First-principles data

LaFeNiAs2 [I-4m2] / r²SCAN / electric field gradient V_zz at La -0.59 ×10²¹ V/m² / EFG asymmetry parameter η at the La site 0.33 / size of the La NMR quadrupolar coupling C_Q 2.96 MHz / highest-frequency La NQR line 0.627 MHz / electric field gradient V_zz at Fe 3.58 ×10²¹ V/m² / EFG asymmetry parameter η at the Fe site 0.02
Ti6CON [P42nm] / r²SCAN / electric field gradient V_zz at C 0.67 ×10²¹ V/m² / EFG asymmetry parameter η at the C site 0.57 / electric field gradient V_zz at O -0.11 ×10²¹ V/m² / EFG asymmetry parameter η at the O site 0.13 / size of the O NMR quadrupolar coupling C_Q 0.070 MHz / highest-frequency O NQR line 0.021 MHz
MnPaCl6 [P-31m, trigonal] / r²SCAN+U+rVV10 / electric field gradient V_zz at Mn -1.23 ×10²¹ V/m² / EFG asymmetry parameter η at the Mn site 0.00 / size of the Mn NMR quadrupolar coupling C_Q 9.80 MHz / highest-frequency Mn NQR line 2.94 MHz / electric field gradient V_zz at Cl -5.78 ×10²¹ V/m² / EFG asymmetry parameter η at the Cl site 0.69
indium trifluoride [Im-3, cubic] / r²SCAN / electric field gradient V_zz at In -0.137 ×10²¹ V/m² / EFG asymmetry parameter η at the In site 0.00 / size of the In NMR quadrupolar coupling C_Q 2.56 MHz / highest-frequency In NQR line 0.426 MHz / electric field gradient V_zz at F 12.8 ×10²¹ V/m² / EFG asymmetry parameter η at the F site 0.14
Fr3InAs2 [Ibam, orthorhombic] / r²SCAN+rVV10 / electric field gradient V_zz at In -1.75 ×10²¹ V/m² / EFG asymmetry parameter η at the In site 0.50 / size of the In NMR quadrupolar coupling C_Q 32.7 MHz / highest-frequency In NQR line 5.34 MHz / electric field gradient V_zz at As -16.0 ×10²¹ V/m² / EFG asymmetry parameter η at the As site 0.23
Ca2Au9Zn2Sn [C222, orthorhombic] / r²SCAN / electric field gradient V_zz at Ca 0.32 ×10²¹ V/m² / EFG asymmetry parameter η at the Ca site 0.06 / size of the Ca NMR quadrupolar coupling C_Q 0.315 MHz / highest-frequency Ca NQR line 0.067 MHz / electric field gradient V_zz at Sn -5.62 ×10²¹ V/m² / EFG asymmetry parameter η at the Sn site 0.20
Mg6PdIn2 [P-62m] / r²SCAN / electric field gradient V_zz at Pd 1.66 ×10²¹ V/m² / EFG asymmetry parameter η at the Pd site 0.00 / size of the Pd NMR quadrupolar coupling C_Q 26.5 MHz / highest-frequency Pd NQR line 7.95 MHz / electric field gradient V_zz at In 12.4 ×10²¹ V/m² / EFG asymmetry parameter η at the In site 0.00
La3CBr5 [C2/c, monoclinic] / r²SCAN+rVV10 / electric field gradient V_zz at C 0.61 ×10²¹ V/m² / EFG asymmetry parameter η at the C site 0.43
Rb2NaNiF6 [I4/mmm, tetragonal] / r²SCAN+U / electric field gradient V_zz at Rb -1.08 ×10²¹ V/m² / EFG asymmetry parameter η at the Rb site 0.00 / size of the Rb NMR quadrupolar coupling C_Q 3.49 MHz / highest-frequency Rb NQR line 1.74 MHz / electric field gradient V_zz at Na 0.69 ×10²¹ V/m² / EFG asymmetry parameter η at the Na site 0.00
InTiS2 [R-3m, rhombohedral] / r²SCAN / electric field gradient V_zz at In 7.61 ×10²¹ V/m² / EFG asymmetry parameter η at the In site 0.00 / size of the In NMR quadrupolar coupling C_Q 142 MHz / highest-frequency In NQR line 23.7 MHz / electric field gradient V_zz at Ti -2.14 ×10²¹ V/m² / EFG asymmetry parameter η at the Ti site 0.00
Ag2CdSiSe2S2 [C2, monoclinic] / r²SCAN / electric field gradient V_zz at Ag -5.61 ×10²¹ V/m² / EFG asymmetry parameter η at the Ag site 0.18 / electric field gradient V_zz at Cd 8.59 ×10²¹ V/m² / EFG asymmetry parameter η at the Cd site 0.03 / electric field gradient V_zz at Si -0.50 ×10²¹ V/m² / EFG asymmetry parameter η at the Si site 0.78
CaCu2Al2 [I4/mmm, tetragonal] / r²SCAN / electric field gradient V_zz at Ca 1.48 ×10²¹ V/m² / EFG asymmetry parameter η at the Ca site 0.00 / size of the Ca NMR quadrupolar coupling C_Q 1.46 MHz / highest-frequency Ca NQR line 0.313 MHz / electric field gradient V_zz at Cu -0.71 ×10²¹ V/m² / EFG asymmetry parameter η at the Cu site 0.00
BaGa2Br8 [P2/c] / r²SCAN+rVV10 / electric field gradient V_zz at Ba 4.11 ×10²¹ V/m² / EFG asymmetry parameter η at the Ba site 0.80 / size of the Ba NMR quadrupolar coupling C_Q 23.5 MHz / highest-frequency Ba NQR line 12.9 MHz / electric field gradient V_zz at Ga -0.77 ×10²¹ V/m² / EFG asymmetry parameter η at the Ga site 0.77
Ra5SiI5 [C2/m, monoclinic] / r²SCAN+rVV10 / electric field gradient V_zz at Si 1.49 ×10²¹ V/m² / EFG asymmetry parameter η at the Si site 0.40
CsRbBeI4 [P21/m, monoclinic] / r²SCAN+rVV10 / electric field gradient V_zz at Cs 2.10 ×10²¹ V/m² / EFG asymmetry parameter η at the Cs site 0.56 / size of the Cs NMR quadrupolar coupling C_Q 0.174 MHz / highest-frequency Cs NQR line 0.036 MHz / electric field gradient V_zz at Rb 2.10 ×10²¹ V/m² / EFG asymmetry parameter η at the Rb site 0.91
TiRhSi2 [Pnma, orthorhombic] / r²SCAN / electric field gradient V_zz at Ti 0.47 ×10²¹ V/m² / EFG asymmetry parameter η at the Ti site 0.83 / size of the Ti NMR quadrupolar coupling C_Q 2.81 MHz / highest-frequency Ti NQR line 0.558 MHz / electric field gradient V_zz at Rh 0.57 ×10²¹ V/m² / EFG asymmetry parameter η at the Rh site 0.09
AgPdMoO5 [C2/c, monoclinic] / r²SCAN / electric field gradient V_zz at Ag -8.69 ×10²¹ V/m² / EFG asymmetry parameter η at the Ag site 0.03 / electric field gradient V_zz at Mo 1.80 ×10²¹ V/m² / EFG asymmetry parameter η at the Mo site 0.96 / size of the Mo NMR quadrupolar coupling C_Q 0.958 MHz / highest-frequency Mo NQR line 0.255 MHz
AgNiF3 [R-3, rhombohedral] / r²SCAN+U / electric field gradient V_zz at F -6.51 ×10²¹ V/m² / EFG asymmetry parameter η at the F site 0.25
RbKSiTe3 [P-1, triclinic] / r²SCAN+rVV10 / electric field gradient V_zz at Rb -2.89 ×10²¹ V/m² / EFG asymmetry parameter η at the Rb site 0.99 / size of the Rb NMR quadrupolar coupling C_Q 9.33 MHz / highest-frequency Rb NQR line 5.38 MHz / electric field gradient V_zz at K 0.66 ×10²¹ V/m² / EFG asymmetry parameter η at the K site 0.68
Hf3Ti3CoAs2 [P-62m, hexagonal] / r²SCAN / electric field gradient V_zz at As -3.50 ×10²¹ V/m² / EFG asymmetry parameter η at the As site 0.00 / size of the As NMR quadrupolar coupling C_Q 26.3 MHz / highest-frequency As NQR line 13.1 MHz
Ba3Ca2Au4Zn2 [P-3m1, trigonal] / r²SCAN / electric field gradient V_zz at Ca 1.20 ×10²¹ V/m² / EFG asymmetry parameter η at the Ca site 0.00 / size of the Ca NMR quadrupolar coupling C_Q 1.18 MHz / highest-frequency Ca NQR line 0.254 MHz / electric field gradient V_zz at Zn 7.98 ×10²¹ V/m² / EFG asymmetry parameter η at the Zn site 0.00
Bi2InS4 [Pbam, orthorhombic] / r²SCAN / electric field gradient V_zz at Bi -25.9 ×10²¹ V/m² / EFG asymmetry parameter η at the Bi site 0.81 / size of the Bi NMR quadrupolar coupling C_Q 264 MHz / highest-frequency Bi NQR line 41.5 MHz / electric field gradient V_zz at In 1.42 ×10²¹ V/m² / EFG asymmetry parameter η at the In site 0.07
ZrRhPtAu [Pmmm] / r²SCAN / electric field gradient V_zz at Zr 1.27 ×10²¹ V/m² / EFG asymmetry parameter η at the Zr site 0.65 / size of the Zr NMR quadrupolar coupling C_Q 5.42 MHz / highest-frequency Zr NQR line 1.52 MHz / electric field gradient V_zz at Rh -6.95 ×10²¹ V/m² / EFG asymmetry parameter η at the Rh site 0.31
Sc2Ni3CuSi4 [P-4m2, tetragonal] / r²SCAN / electric field gradient V_zz at Sc 2.00 ×10²¹ V/m² / EFG asymmetry parameter η at the Sc site 0.13 / size of the Sc NMR quadrupolar coupling C_Q 10.6 MHz / highest-frequency Sc NQR line 2.28 MHz / electric field gradient V_zz at Cu 0.57 ×10²¹ V/m² / EFG asymmetry parameter η at the Cu site 0.00
Ca2Mg3Pd2 [C2/m, monoclinic] / r²SCAN / electric field gradient V_zz at Ca -2.02 ×10²¹ V/m² / EFG asymmetry parameter η at the Ca site 0.52 / size of the Ca NMR quadrupolar coupling C_Q 1.99 MHz / highest-frequency Ca NQR line 0.414 MHz / electric field gradient V_zz at Pd -5.16 ×10²¹ V/m² / EFG asymmetry parameter η at the Pd site 0.73
PdSe2I6 [P-1, triclinic] / r²SCAN+rVV10 / electric field gradient V_zz at Se -40.2 ×10²¹ V/m² / EFG asymmetry parameter η at the Se site 0.60
RuPS [P21/c] / r²SCAN / electric field gradient V_zz at Ru -9.68 ×10²¹ V/m² / EFG asymmetry parameter η at the Ru site 0.11 / size of the Ru NMR quadrupolar coupling C_Q 108 MHz / highest-frequency Ru NQR line 32.2 MHz / electric field gradient V_zz at P 11.0 ×10²¹ V/m² / EFG asymmetry parameter η at the P site 0.12
GeNbS2 [P63/mmc, hexagonal] / r²SCAN / electric field gradient V_zz at Ge 5.47 ×10²¹ V/m² / EFG asymmetry parameter η at the Ge site 0.00 / size of the Ge NMR quadrupolar coupling C_Q 25.9 MHz / highest-frequency Ge NQR line 4.32 MHz / electric field gradient V_zz at Nb -4.45 ×10²¹ V/m² / EFG asymmetry parameter η at the Nb site 0.00
Ba2ZnF7 [C2/c, monoclinic] / r²SCAN / electric field gradient V_zz at Ba 9.14 ×10²¹ V/m² / EFG asymmetry parameter η at the Ba site 0.32 / size of the Ba NMR quadrupolar coupling C_Q 52.1 MHz / highest-frequency Ba NQR line 26.5 MHz / electric field gradient V_zz at Zn -0.98 ×10²¹ V/m² / EFG asymmetry parameter η at the Zn site 0.88
TlCe2CuS4 [Cmcm, orthorhombic] / r²SCAN / electric field gradient V_zz at Tl 5.12 ×10²¹ V/m² / EFG asymmetry parameter η at the Tl site 0.33 / electric field gradient V_zz at Cu -1.43 ×10²¹ V/m² / EFG asymmetry parameter η at the Cu site 0.38 / size of the Cu NMR quadrupolar coupling C_Q 7.62 MHz / highest-frequency Cu NQR line 3.90 MHz
SrCdSi [P63/mmc, hexagonal] / r²SCAN / electric field gradient V_zz at Si -1.23 ×10²¹ V/m² / EFG asymmetry parameter η at the Si site 0.00
Y2SbS [R-3m] / r²SCAN+rVV10 / electric field gradient V_zz at S -1.93 ×10²¹ V/m² / EFG asymmetry parameter η at the S site 0.00 / size of the S NMR quadrupolar coupling C_Q 3.24 MHz / highest-frequency S NQR line 1.62 MHz